DFT results

With ωB97X-D3(BJ), we obtain for the initial complex of BBr2CH3 with Al(CH3)3 on the gas-phase ligand-exchange pathway to BBr(CH3)2 + Al(CH3)2Br (spin-zero state) a scissile B–Br bond distance of 2.02 Å, a Mayer bond order of the B–Br bond broken in the reaction of 1.15, a scissile Al–C bond distance of 2.16 Å, a Mayer bond order of the Al–C bond broken in the reaction of 0.40, a B-C internuclear distance for the bond formed in going from reactants to products of 1.69 Å and a bond order (Mayer) of the B–C bond formed on going from reactants to products of 0.93.
With ωB97X-D3(BJ), we obtain for the reactant complex of the gas-phase protolysis BBr3 + CH3CH(CH3)OH → BBr2OCH(CH3)2 + HBr (singlet) a scissile B–Br bond distance of 1.98 Å, a Mayer bond order of the B–Br bond broken in the reaction of 1.18, a scissile H–O bond distance of 0.97 Å, a Mayer bond order of the H–O bond broken in the reaction of 0.89, a B-O internuclear distance for the bond formed in going from reactants to products of 1.57 Å and a bond order (Mayer) of the B–O bond formed on going from reactants to products of 0.78.